| Crystal | Symmetry | Method | Energy of the first Cl K-edge peak below the conduction band minimum (BSE) [eV] |
|---|---|---|---|
| tetragonal H4F5Cl | I4, no. 79 | BSE on r2SCAN | 8.8 |